Simulation summary

Calculations on a (110)-oriented surface of zinc-blende cadmium sulphide (6.2 Å thick film) with PBE yield an ionization energy of 5.85 eV. Experiment gives CdS (phase not stated) an ionisation energy of 6.7 eV (single crystal, (110) face, 1x1 surface). With r2SCAN+rVV10, we obtain for an atomically thin sheet of monoclinic MgP2SnS6 (space group C2) (1L) an electron affinity χ of 3.71 eV.